PBE gives Fe₃GaBi (R3̄m) a net magnetic moment μ of 1.27 Bohr magnetons per atom.